DFT results

Q: What does HSE06 on r2SCAN geometries give for an O atom (bonded to 3 In; to 4 In without the defect; 2.60 Å from the defect) at an O vacancy (charge +2; the missing O was bonded to 4 In; nearest metals In at 2.2 Å, In at 2.4 Å, In at 2.5 Å, In at 2.7 Å and In at 3.6 Å) in In-Ga-Zn oxide (amorphous, 4:1:1 metal atomic ratio) (remark: such values missed their lab check; a learned potential made the glass)?
A: The ¹⁷O C_Q is 3.55 MHz.

Q: What does r²SCAN give for an O atom (bonded to 1 Ga and 3 Zn; 3.03 Å from the defect) at an O vacancy (charge +2; the missing O was bonded to 2 Ga and 2 Zn; nearest metals Ga at 2.2 Å, Zn at 2.4 Å, Zn at 2.5 Å, Ga at 2.6 Å and Ga at 3.2 Å) in amorphous Ga-Zn mixed oxide with a molar Ga-to-Zn ratio of 1:1 (remark: such values missed their lab check; a learned potential made the glass)?
A: The ¹⁷O C_Q is 2.07 MHz and the quadrupolar asymmetry parameter ηQ is 0.27.

Q: What does HSE06 on r2SCAN geometries give for an O atom (bonded to 3 In; 2.71 Å from the defect) at an O vacancy (charge 0; the missing O was bonded to 4 In; nearest metals In at 1.5 Å, In at 1.9 Å, In at 2.4 Å, In at 2.6 Å and In at 3.7 Å) in amorphous In-Ga-Zn oxide (In:Ga:Zn = 10:1:1) (remark: such values missed their lab check; a learned potential made the glass; includes a lasting rearrangement of the glass)?
A: The ¹⁷O C_Q is 4.74 MHz.

Q: What does r²SCAN give for an O atom (bonded to 1 In, 1 Ga and 1 Zn; 3.80 Å from the defect) at interstitial H (charge -1; as H on metal; nearest metals In at 1.8 Å, Ga at 2.0 Å, Zn at 2.0 Å, Ga at 2.8 Å and Ga at 3.1 Å) in amorphous In-Ga-Zn oxide (In:Ga:Zn = 3:2:1) (remark: such values missed their lab check; a learned potential made the glass; usually not the lowest form at this charge)?
A: The ¹⁷O C_Q is 5.75 MHz and the quadrupolar asymmetry parameter ηQ is 0.72.